Calculated properties

According to HSE06, O-site Te in bixbyite indium sesquioxide (space group Ia-3) (total magnetization (μB): 1 for q = +1, 0 for q = 0) (remark: one charge is never the lowest (negative U); such energies were too low in their lab check) has a vertical electron photoionization energy of the defect in charge state 0 of 1.55 eV.